First-principles data

We ran HSE06 on Th7Zr3O20 [P-1] and found that its calculated energy gap is 5.85 eV.
We ran HSE06 on La2ZnO4 (lanthanum zinc oxide) [I4/mmm] and found that its calculated Eg^dir is 2.98 eV and its calculated energy gap including spin-orbit interaction is 2.12 eV.
When BiSb2I9Br6Cl18 [P-1] is calculated with rev-vdW-DF2, the magnetization M is 0.00 μB/atom.
When PdMoO4 (palladium molybdenum oxide) [C2/c] is calculated with r2SCAN+U, the formation enthalpy is -1.41 eV/atom.
We ran an estimate of Ce³⁺'s light (r2SCAN+U ΔSCF and a learned potential's force constants) on Gd8Lu4Al17Si3O45N3 [P1] and found that its estimated Stokes shift for trivalent cerium is 0.34 eV and its estimated spectral width of each of the two luminescence bands of trivalent cerium at 300 K is 255 meV.
We ran HSE06+D3 on Au4NbSb4P7F48 [P1] and found that its calculated energy gap is 3.21 eV.
We ran r2SCAN on La4CuAl3O12 (lanthanum copper aluminum oxide) [R-3c] (remark: the magnetic order is undecided) and found that its largest atomic magnetic moment is 1.06 μ_B, its magnetization is 0.10 T and its min(E_non-FM) − EFM is 0.0 meV per magnetic atom.
When the Rh-In-Al-Sn compound Rh6InAl4Sn [P4/mmm] is calculated with r2SCAN, the magnetization M is 0.00 μB/atom.
When the (201) surface plane of Zr3Si2 (zirconium silicide) [P4/mbm] is calculated with r2SCAN, the electron work function is 3.94 eV.
We ran r2SCAN on CsTl3F4 (cesium thallium fluoride) [Pm] and found that its high-frequency dielectric constant ε∞ (r2SCAN) is 3.58.
We ran r2SCAN on the (023) surface plane of TiWN3 (titanium tungsten nitride) [Cmcm] and found that its surface energy is 1.13 J/m^2.
We ran r2SCAN on KLuO2 [R-3m] and found that its formation enthalpy is -3.02 eV/atom.
When Ba31CaTi7SiN32 [P1] is calculated with r2SCANh, the ρ_calc is 5.66 g/cm3 and the energy relative to competing phases is 63 meV atom⁻¹.
We ran r2SCAN on the (211) surface plane of Hg-Pb compound HgPb3 [Pm-3m] and found that its electron work function is 3.96 eV.
We ran r2SCAN+U on scheelite-type strontium molybdate [I41/a] and found that its compression modulus is 73 GPa. Experimentally, SrMoO4 (I41/a) has a bulk modulus of 72.6 GPa (adiabatic, Hill average from single-crystal elastic constants, ultrasonic pulse).
When a neutral Sc vacancy in Sc18Co8Ga4GeSi [P4/mmm] (Sc-rich) is calculated with r2SCAN, the energy of formation is 0.38 eV.